Calculated properties

At the DD-r2SCAN level, Na on Ca's site next to interstitial F in CaF2 (Fm-3m) (in its lowest form at each charge) (remark: the supercell may bias an open shell's anisotropy; not checked against measurements) shows a (dE_f/dε_∥)_min over orientations, (001) biaxial strain, tension positive, q = +1, EF = E_VBM of -145 meV/%, a max. slope of formation energy vs. (001) biaxial tensile strain across orientational variants of the defect, q = +1, EF = VBM of -119 meV/%, a strain derivative of the defect formation energy for uniaxial stress along [110] (tensile strain positive), charge state +1, EF at the VBM, minimum over defect orientations of -45 meV/% and a maximum strain derivative of the defect formation energy over orientations, uniaxial tension along [110], charge state +1, Fermi level at the VBM of -20 meV/%.
According to harmonic transition-state theory on RPBE//rev-vdW-DF2, the reaction Ru(C2H5)Cp(CO)2* + O* → Ru(C2H5)Cp(CO)* + CO2* on Ru(10-11) (remark: the saddle is only one stage's, and another may be higher; the barrier may be far too high, as the path may not begin at the reactant's lowest pose; DFT didn't follow the whole path) has a log10 of the forward rate constant in site⁻¹ s⁻¹ at 200 °C and unit coverages of -5.0, a log10 of the forward rate constant in site⁻¹ s⁻¹ at 300 °C and unit coverages of -1.9 and a log10 of the forward rate constant in site⁻¹ s⁻¹ at 400 °C and unit coverages of 0.3.
At the DFT (PBEsol) level, Pbca-ZrO2 (antipolar orthorhombic polymorph) (in-plane lattice fixed to the polar phase's (101) plane at 0% biaxial strain, most stable orientation of this phase) (remark: not checked against measurements) shows an energy difference from the polar Pca2_1 film, E − E_film(Pca2_1) of -10.1 meV per formula unit.
According to r2SCAN meta-GGA, an O atom (bonded to 3 In; to 4 In without the defect; 2.00 Å from the defect) at an O vacancy (charge +2; the missing O was bonded to 3 In; nearest metals In at 2.0 Å, In at 2.0 Å, In at 2.2 Å, In at 3.4 Å and In at 3.4 Å) in amorphous In-Zn-O with In:Zn = 2:1 (remark: not checked against measurements; a learned potential made the glass; without the cell's charged background, about 0.2 eV higher per unit of positive charge; with the core hole its sign may differ) has an initial-state O 1s core-level shift (CLS) from the mean O binding energy in the defect-free film of 0.00 eV and an initial-state contribution to the O 1s binding energy shift, referenced to the same atom with no defect present of 0.21 eV.
At the HSE06 ΔSCF on r2SCAN+rVV10 geometries level, an O atom (in C4H10GaO3; bonded to O and C) of the adsorbed product of the step O-GaEt2* + O3 → O-GaEt(OOOEt)* (earlier: GaEt3 binds at O-H and loses Et as C2H6) on α-cristobalite SiO2(101) with 4.9 single silanols per nm² (coverage 0.61 per nm²) (remark: its lab check passed, but had no case like this; the product may have lower forms) shows an O 1s BE (vs. E_vac of the adsorbate-free surface, one-point calibration to experiment) of 538.79 eV and an O 1s BE shift from the substrate signal of 0.84 eV.
At the RPBE on r2SCAN+rVV10 geometries level, Cr on free-standing pristine 1L 1H-WSe2 under +2% biaxial strain (tensile) (remark: not checked against measurements; assumes that the spin changes freely) shows a trans-sheet penetration energy barrier measured from the as-landed position of 1.18 eV.
According to HSE06 hybrid DFT, a Ga interstitial next to N at the O position in beta-gallium sesquioxide (#12) (charge +1, spin 1/2, on the O site with 3 Ga at a mean 1.87 Å, about Cs symmetry, nucleus: O with 3 Ga at 1.84 to 1.98 Å, 3.08 Å from the atom with the most spin, mean of 2 alike) (remark: this charge is never the stable one) has a net p-electron spin within the atom's projector augmented-wave sphere of 0.056 electrons.
According to ωB97M-V/SMD//B3LYP-D4, the first transition state (TS1) along the pathway by which HF breaks the Si–O bond of Si(OH)2F-OSi(OH)3 (a cluster representing SiO2) in water (1 further explicit water, etchant at 1 mol/L, associative path; at this point: Si-F forms and H transfer) has a Wiberg bond index of the Si–O bond to the leaving group of 0.67, an intrinsic atomic orbital (IAO) charge on the Si center of 1.97 e, a leaving-oxygen IAO charge of -1.02 e and a Wiberg bond order (WBO) of the forming silicon–fluorine bond of 0.24.
According to HSE06 hybrid DFT, interstitial H in amorphous In-Sn oxide (In:Sn = 5:1) (155-atom sample no. 4) (remark: a learned potential made the glass; the activation energy is too high, to judge by measurements on In-Ga-Zn oxides) has an Em (long-range, from the deepest site), q = +1 of 1.52 eV.
At the LAK on r2SCAN geometries level, an O atom (bonded to 3 Ga; 3.99 Å from the defect) at interstitial H (charge -1; as H on metal; nearest metals Zn at 1.7 Å, Zn at 1.7 Å, Ga at 2.5 Å, Ga at 3.1 Å and Ga at 3.3 Å) in amorphous Ga-Zn-O with Ga:Zn = 2:1 (remark: such values missed their lab check; a learned potential made the glass; usually not the lowest form at this charge; includes a lasting rearrangement of the glass) shows an oxygen-17 quadrupolar coupling C_Q of 4.73 MHz.
At the binary-encounter-Bethe (BEB) theory on G0W0 levels//ωB97X-D3(BJ) level, gaseous Ir(allyl) (name: (allyl)iridium) (remark: not checked against measurements) shows a total electron ionization cross section at 50 eV of 17.9 Å², a total electron ionization cross section at 70 eV of 18.2 Å², a total electron ionization cross section at 100 eV of 17.3 Å², a total electron ionization cross section at 200 eV of 13.4 Å², a total electron ionization cross section at 500 eV of 7.78 Å² and a total electron ionization cross section at 1000 eV of 4.69 Å².
According to DD-PBE0 on HSE06 geometries, Mg at the Si position next to B at the Si position in 4H-carborundum (#186) (4H polytype, charge 0, spin 3/2, on the quasi-cubic site of Si and the quasi-cubic site of Si, about C1 symmetry, nucleus: Si with 4 C at 1.85 to 1.88 Å, 5.08 Å from the atom with the most spin) (remark: the ground state is unsure; the isotropic part lacks core polarization) has a ²⁹Si a_iso of 8.90 MHz and an anisotropic ²⁹Si hyperfine constant b (A∥ = a + 2b) of -0.39 MHz.
At the r2SCAN+rVV10 level, Re_3/ML-MoTe2 (ML = monolayer) (lowest-energy geometry found, no chemical reaction with the support) (remark: this method missed its lab check; an atom lies within the surface; includes the cost of raising sunken adatoms to the surface; rests on an intact structure that is metastable against reacting with the surface) shows a −E_form per atom of the adsorbed cluster, relative to isolated adatoms (positive = stable) of -1.26 eV and a reaction energy for cluster(N) → cluster(N−1) + isolated adatom, all adsorbed of 0.09 eV.
At the HSE06-D3(BJ)//r2SCAN+rVV10 level, the reaction AlMe3 → AlMe2* + Me* (dissociative adsorption) on monolayer MoS2, with one top S in 16 missing (A = 1.40 nm² per surface cell) (remark: r2SCAN+rVV10 missed its lab check on barriers; a spin crossing wasn't calculated; a structure isn't fully relaxed; its electronic state is in doubt; the path was followed in a higher electronic state) shows a kinetic barrier, largest minimum-to-TS energy rise of 0.95 eV, a TS energy vs. separated reactants of 0.05 eV, a barrier of the reverse reaction, largest rise from a local minimum to a saddle point of 0.20 eV and a max(Ej − Ei) over all states i and later states j of the reaction path of 0.95 eV.
According to LAK on r2SCAN geometries, an In atom (neighbours O at 2.06, 2.07, 2.09 and 2.09 Å; nearest metal In at 3.40 Å; 3.56 Å from the defect) at an O vacancy holding one H (charge 0; as H on metal; the missing O was bonded to 2 In, 1 Ga and 1 Zn; nearest metals In at 2.1 Å, Zn at 2.2 Å, In at 2.3 Å, Ga at 3.2 Å and Ga at 3.4 Å) in amorphous phase of InGaZnO4 (270 K/ps quench) (remark: not checked against measurements; a learned potential made the glass; it may ionize in a larger cell; the isotropic part lacks core polarization; this form is never the stable one in HSE06) has an A_iso(¹¹⁵In) of 74.0 MHz, a ¹¹⁵In hyperfine coupling tensor principal component (smallest in magnitude) of 72.0 MHz, a middle eigenvalue of the In-115 hyperfine matrix (ordered by magnitude) of 74.0 MHz and a ¹¹⁵In A-tensor principal value (largest by absolute value) of 75.0 MHz.
According to r2SCAN + T-matrix and Boltzmann transport, Sr at the Zn position in wurtzite zinc monoxide (charge state 0, defect concentration 1×10²⁰ cm⁻³, orientational average) (remark: this method missed its lab check) has a LTC at 300 K with the defect modelled solely by its mass difference ΔM of 46.3 W/m-K and a LTC at 300 K with the defect modelled solely by changes in interatomic force constants of 31.2 W/m-K.
At the HSE06 ΔSCF on r2SCAN geometries level, a missing Cd atom next to F at the Te position in zinc-blende cadmium(II) telluride (charge -1, atom: Te with 3 Cd at 2.77 to 2.79 Å, 2.5 Å from the defect) (remark: such values missed their lab check, which had only other elements) shows a Te 3d core-level binding energy shift from the defect-free crystal of -0.77 eV.
At the r2SCAN meta-GGA level, an O atom (bonded to 2 In and 1 Zn; to 2 In and 2 Zn without the defect; 2.85 Å from the defect) at interstitial H (charge -1; as H on metal; nearest metals Zn at 1.6 Å, In at 1.9 Å, Zn at 2.4 Å, Zn at 3.1 Å and Zn at 3.4 Å) in amorphous In-Zn-O with In:Zn = 1:3 (remark: such values missed their lab check; a learned potential made the glass; usually not the lowest form at this charge) shows an oxygen-17 quadrupolar coupling C_Q of 3.11 MHz and a ηQ of 0.26.
According to r2SCAN on HSE06 geometries, Ti at the Hf position next to Al at the Si position in hafnon (hafnium(IV) silicate) (charge 0, spin 1/2, about Cs symmetry, nucleus: Hf with 8 O at 2.10 to 2.41 Å, 2.41 Å from the atom with the most spin) has a spin-up minus spin-down electron count in the atom's Voronoi cell of -0.008 electrons.
According to r2SCAN+rVV10, rutile TiO2 with 1 La for Ti and 1 V for Ti in 16 formula units (lowest arrangement found, stress-free, space group P1, the ideal rutile cell's axes a ≤ b) (remark: not checked against measurements; the rutile cell is partly reconstructed; the rutile cell can't hold a distortion that may lower it; undoped rutile TiO2 comes out much too soft; includes local shifts around the defects) has an average Ti polar off-centering along a of 0.033 Å, an average polar displacement of Ti along b of 0.020 Å and an avg. Ti polar shift ∥ c of 0.027 Å.
At the LAK on r2SCAN geometries level, an O atom (bonded to 2 In, 1 Ga and 1 Zn; 3.90 Å from the defect) at interstitial H (charge -1; as H on metal; nearest metals Ga at 1.6 Å, In at 2.1 Å, In at 2.9 Å, Zn at 3.4 Å and Ga at 3.7 Å) in amorphous In-Ga-Zn oxide (In:Ga:Zn = 2:1:3) (remark: such values missed their lab check; a learned potential made the glass; usually not the lowest form at this charge; includes a lasting rearrangement of the glass; the sign means little, as η is near 1) shows an oxygen-17 quadrupolar coupling C_Q of 2.14 MHz.
At the HISS level, Se at the O position in bixbyite diindium trioxide (#206) (M_tot = 0 μ_B at q = +6, M_tot = 1 μ_B at q = +5) (remark: it has rearranged away from the named sites; one charge is never the lowest (negative U); an unsure charge correction; one vibration describes it poorly; the host also self-traps holes; such barriers missed their lab check, and real ones can be far lower) shows a classical barrier to hole trapping by the defect in charge state +5, from configuration-coordinate curves of 0.58 eV.
According to rev-vdW-DF2//r2SCAN+rVV10, the removal of one surface atom as NbF4(g) on initially bare Nb(110), after adsorbing 26.1 F per nm² (0.92 nm² cell) (remark: not checked against measurements; a rebuilt layer, which a real surface needn't reach; an upper bound) has a lowest removal energy found among the sites, with any ligands supplied by the surface of 2.21 eV.
According to r2SCAN+rVV10, a free-standing (011) film of 8 cation layers cut from monoclinic (P21/c) Hf0.5Zr0.5O2 (Hf and Zr in alternate planes, with 1 × (O replaced by 2 Cl) on each face per 38 Å² cell) (remark: not checked against measurements) has a surface stress along the 5.11 Å cell edge (tensile positive) of -1.60 N/m, a surface stress component perpendicular to the 5.11 Å axis (positive in tension) of 1.29 N/m and an absolute value of the shear surface stress τxy with x parallel to the 5.11 Å lattice vector of 0.40 N/m.